Computed values

| crystal | space group | case | functional | mean atomic volume [Å3/atom] |
|---|---|---|---|---|
| Sr2MoWO6 | P-1, No. 2 | - | BEEF-vdW | 13 |
| ordered Ba0.5Ca0.5Te | P4/mmm, No. 123 | - | BLYP | 41 |
| W3S8O | Cmmm, No. 65 | - | PBEsol | 26 |
| CsSnTe3 | P-1 | - | PBEsol | 41 |
| Rb2MnI5Br | I4mm, No. 107 | - | SevenNet-l3i5 (machine-learned potential) | 40 |
| SnTeSe | P1, No. 1 | - | vdW-DF3-opt2 | 28 |
| BaAg2Zn | R-3m, No. 166 | - | HSE06 | 27 |
| HgZn4S3Te2 | Imm2, No. 44 | - | HSE06 | 24 |
| Cd5SeTe4 | R3m | -1% biaxial strain in the (0001) plane | PBEsol | 33 |
| Sr3CuAg2As3 | R32 | - | r2SCAN+D4 | 24 |
| Ir2TiAl4 | R-3m, No. 166 | - | PBEsol | 15 |
| SrSnZnSb2 | Cmc2_1, No. 36 | - | HSE03 | 30 |
| Mg3Cu2Sn | P4/mmm, No. 123 | - | r2SCAN+SOC | 18 |
| RhB2 | Pmmn | - | PET-MAD-S 1.6 (machine-learned potential) | 9 |
| LaCuRhGe2 | I-4m2 | - | r²SCAN | 19 |
| Ti2S2SeTe | P3m1, No. 156 | - | r2SCAN+rVV10 | 22 |